First-principles data

Calculations on tetragonal LaPt₅P [P4/mmm] with PET-OMat-S (machine-learned potential) (remark: without LO-TO splitting) yield a highest zone-center phonon frequency of 288 cm⁻¹.
Calculations on monoclinic Ag₄AuSn [C2] (-3.6% uniaxial strain along [001], other dimensions held) with r2SCAN (remark: without LO-TO splitting) yield a highest zone-center phonon frequency of 176 cm⁻¹.
With PBEsol, we obtain for tetragonal AuCu₅Al₂ [I4/mmm] (remark: without LO-TO splitting) a highest zone-center phonon frequency of 313 cm⁻¹.
Calculations on orthorhombic CoIrGe₂ [Pmn2₁] (+2% uniaxial strain along [010], other dimensions held) with PBEsol (remark: without LO-TO splitting) yield a highest zone-center phonon frequency of 278 cm⁻¹.
With r2SCAN, we obtain for Nb2W5 [R-3m] (+1% biaxial strain in the (0001) plane) (remark: without LO-TO splitting) a highest zone-center phonon frequency of 244 cm⁻¹.
With r2SCAN, we obtain for rhombohedral VSn [R3̄m] (on the lattice of SiSn) (remark: without LO-TO splitting) a highest zone-center phonon frequency of 426 cm⁻¹.
Calculations on tetragonal Ga₂Te₅ (digallium pentatelluride) [I4/m] (-1.2% uniaxial strain along [001]) with PBEsol (remark: without LO-TO splitting) yield a highest zone-center phonon frequency of 229 cm⁻¹.
Calculations on hexagonal ZrNbSiC [P6₃mc] with MACE-MPA-0 (machine-learned potential) (remark: without LO-TO splitting) yield a highest zone-center phonon frequency of 464 cm⁻¹.
Calculations on orthorhombic Cu₂CdSnS₂Te₂ [Fmm2] with PET-OMat-S (machine-learned potential) (remark: without LO-TO splitting) yield a highest zone-center phonon frequency of 272 cm⁻¹.
Calculations on monoclinic ScInW₂N₆ [Pm] (-1% biaxial strain in the (100) plane) with r2SCAN (remark: without LO-TO splitting) yield a highest zone-center phonon frequency of 983 cm⁻¹.
With MACE-MPA-0 (machine-learned potential), we obtain for hexagonal CsLuO₂ [P6₃/mmc] (remark: without LO-TO splitting) a highest zone-center phonon frequency of 489 cm⁻¹.
With r2SCAN, we obtain for rhombohedral MgHg₄SSe₄ [R3m] (remark: without LO-TO splitting) a highest zone-center phonon frequency of 292 cm⁻¹.
With PBEsol, we obtain for AlAgCu2 [P4mm] (remark: without LO-TO splitting) a highest zone-center phonon frequency of 278 cm⁻¹.
Calculations on Nb2V3Al [R-3m] (+2.4% biaxial strain in the (11-20) plane) with r2SCAN (remark: without LO-TO splitting) yield a highest zone-center phonon frequency of 423 cm⁻¹.
With r2SCAN, we obtain for orthorhombic Ca₄Ir₂Pt₂C₃N [Fmmm] (remark: without LO-TO splitting) a highest zone-center phonon frequency of 995 cm⁻¹.
Calculations on CuAl2-type Ta₂Ni (-1% biaxial strain in the (100) plane) with SevenNet-l3i5 (machine-learned potential) (remark: without LO-TO splitting) yield a highest zone-center phonon frequency of 320 cm⁻¹.
With MACE-MPA-0 (machine-learned potential), we obtain for hexagonal ZrNbTiN₃ [P6₃22] (remark: without LO-TO splitting) a highest zone-center phonon frequency of 480 cm⁻¹.
Calculations on KCaBN2 [I-4m2] with PET-MAD-S 1.6 (machine-learned potential) (remark: without LO-TO splitting) yield a highest zone-center phonon frequency of 1626 cm⁻¹.
Calculations on KCuAl2Se4 [I-4] with HSE06 (remark: without LO-TO splitting) yield a highest zone-center phonon frequency of 369 cm⁻¹.
With r2SCAN, we obtain for orthorhombic Ca₂MgBiAs [Cmc2₁] (remark: without LO-TO splitting) a highest zone-center phonon frequency of 283 cm⁻¹.
With PET-OMAD-S (machine-learned potential), we obtain for Cs2Al2Sb2S [C2/m] (remark: without LO-TO splitting) a highest zone-center phonon frequency of 393 cm⁻¹.
With PBEsol, we obtain for tetragonal W₂Mo₂Si₇Ge [I4mm] (at 1.5 GPa) (remark: without LO-TO splitting) a highest zone-center phonon frequency of 436 cm⁻¹.
Calculations on InSn [P4/mmm] with PBEsol+D3(BJ)-ATM (remark: without LO-TO splitting) yield a highest zone-center phonon frequency of 110 cm⁻¹.
Calculations on rhombohedral Ba₂BiNbO₆ [R3̄] (+2% biaxial strain in the (0001) plane, other dimensions held) with r2SCAN+D3(BJ)-ATM (remark: without LO-TO splitting) yield a highest zone-center phonon frequency of 721 cm⁻¹.